- O₄SnV [I4₁md]: r2SCAN meta-GGA bulk modulus 206 GPa
- Al₄ScW₂ [I4/mmm]: r2SCAN meta-GGA bulk modulus 157 GPa